With r²SCAN, we obtain for a suspended (0001)-oriented film, 1.08 nm in thickness, of hexagonal osmium (Os) [P63/mmc] (5 atomic layers, with 7.7 H atoms/nm² adsorbed in an ordered layer on the top face) (remark: not checked against measurements) an adsorption energy per H atom (against ½ H2, negative if bound, without zero-point energy) of -0.53 eV.
With r2SCAN on rescaled PBEsol geometries, we obtain for a suspended (111)-oriented film, 1.13 nm in thickness, of cubic platinum (Pt) [Fm-3m] (5 atomic layers, with 7.5 H atoms/nm² adsorbed in an ordered layer on the top face) (remark: not checked against measurements) an adsorption energy per H atom (against ½ H2, negative if bound, without zero-point energy) of -0.51 eV.